{"formula": "(11-20) trigonal KCaBe₂B₂O₆F surface", "sg": "P-31c, No. 163", "case": "O-terminated, with O and O beneath, from the bulk band edges", "xc": "r²SCAN", "VBM depth below vacuum [eV]": 7.8}
{"formula": "(001) monoclinic Cu₂O₃H₃Cl surface", "sg": "P2₁/m, No. 11", "case": "Cl-terminated, with H beneath, from the bulk band edges", "xc": "HSE", "VBM depth below vacuum [eV]": 6.9}
{"formula": "(210) monoclinic In₂BaAs₂ surface", "sg": "P2/m, No. 10", "case": "In-terminated, with 2 In beneath, from the bulk band edges", "xc": "r²SCAN+rVV10", "VBM depth below vacuum [eV]": 3.5}
{"formula": "(100) cubic Sc₄C₃ surface", "sg": "I-43d, No. 220", "case": "terminated by a half layer of C, with 2 Sc beneath, from the bulk band edges", "xc": "HSE", "VBM depth below vacuum [eV]": 3.2}
{"formula": "CuPt-ordered GaAlAs2", "sg": "R3m", "case": "(01-18) surface, ending in GaAlAs2 over GaAlAs2, from the bulk band edges", "xc": "r²SCAN", "VBM depth below vacuum [eV]": 5.3}
{"formula": "(110) orthorhombic LiK₃P₂O₇ surface", "sg": "C222₁, No. 20", "case": "O-terminated, with Li and O beneath, from the bulk band edges", "xc": "HSE", "VBM depth below vacuum [eV]": 6.9}
{"formula": "(110) orthorhombic AlAgTeS surface", "sg": "I2₁2₁2₁, No. 24", "case": "S-terminated, with AgAl beneath, from the bulk band edges", "xc": "r²SCAN+rVV10", "VBM depth below vacuum [eV]": 5.7}
{"formula": "(0001) hexagonal Cr₂Cs₃Cl₉ surface", "sg": "P6₃/mmc, No. 194", "case": "Cs-terminated, with 3 Cl beneath, from the bulk band edges", "xc": "HSE", "VBM depth below vacuum [eV]": 7.5}